Computed values

With LAK, we obtain for In$_{4}$AlAs$_{3}$Sb$_{2}$ (Cm, #8) (remark: doubtful: it includes the strain energy of another functional's geometry) an excess enthalpy over a mechanical mixture of Cm In$_{5}$As$_{3}$Sb$_{2}$ and Cm Al$_{5}$As$_{3}$Sb$_{2}$ of 11.19 meV atom⁻¹. With GGA-PBEsol, we obtain for InAl$_{4}$As$_{3}$Sb$_{2}$ (Cm, #8) an excess enthalpy over a mechanical mixture of Cm In$_{5}$As$_{3}$Sb$_{2}$ and Cm Al$_{5}$As$_{3}$Sb$_{2}$ of 8.558 meV atom⁻¹ and a hole eff. mass (directional harmonic avg.) of 0.165 mₑ.